Computed values

* interstitially incorporated In in amorphous SiO2, mean over the most stable site of each cell: r²SCAN+rVV10 on r²SCAN geometries (remark: not checked against measurements; a learned potential made the glass) transition level above valence band (+3/+1) 0.12 eV, transition level above valence band (+1/0) 4.86 eV
* Y substitutional at the Se site of freestanding single-layer 1T-PtSe2: rev-vdW-DF2 (remark: the same atoms are lower as another defect; such values missed their lab check) transition level above valence band (+1/0) 0.28 eV, transition level below conduction band (+1/0) 1.03 eV, transition level relative to the vacuum level (+1/0) -5.58 eV, transition level above valence band (0/-1) 0.75 eV, transition level below conduction band (0/-1) 0.55 eV, transition level relative to the vacuum level (0/-1) -5.11 eV
* alpha-Al2O3 (R-3c), interstitial B: DD-RSH-CAM (remark: a lower state may be missing; the host's gap may be too wide; this method missed its lab check) transition level above valence band (+3/+1) 6.48 eV, transition level below conduction band (+3/+1) 3.50 eV
* Au adatom defect in free-standing monolayer WTe2 (2H phase): dielectric-dependent range-separated hybrid r²SCAN (remark: such values missed their lab check) transition level above valence band (+1/0) 0.32 eV, transition level below conduction band (+1/0) 1.58 eV, transition level relative to the vacuum level (+1/0) -4.88 eV, transition level above valence band (0/-1) 1.38 eV, transition level below conduction band (0/-1) 0.52 eV, transition level relative to the vacuum level (0/-1) -3.82 eV
* monoclinic Ga2O3, Cd_Ga, Wyckoff letter i, multiplicity 4, bonded to 6 O, mean bond length 2.00 Å: DD-RSH-CAM (remark: may be too shallow; the host's gap may be too wide; this method missed its lab check) transition level above valence band (0/-1) 2.13 eV, transition level below conduction band (0/-1) 3.61 eV
* β-N4Si3, Va_N, on N bonded to 3 Si at 1.73 Å on average, magnetization 0 μB per cell at charge +3 and 1 μB per cell at charge +2: r2SCAN (remark: one charge is never the lowest (negative U); this method missed its lab check) transition level above valence band (+3/+2) 0.30 eV, transition level below conduction band (+3/+2) 4.69 eV
* Si_W in free-standing monolayer WSi2N4: rev-vdW-DF2 (remark: such values missed their lab check) transition level above valence band (-1/-2) 1.72 eV, transition level below conduction band (-1/-2) 0.36 eV, transition level relative to the vacuum level (-1/-2) -3.62 eV
* hexagonal La2O3, Va_La–F_O complex, lowest formation energy configuration for each q: r2SCAN (remark: one charge would lose its carrier to a band; not checked against measurements) transition level above valence band (-2/-3) 4.40 eV, pressure coefficient of the transition level's height above the valence band (-2/-3) 10 meV/GPa, pressure coefficient of the transition level's depth below the conduction band (-2/-3) -8 meV/GPa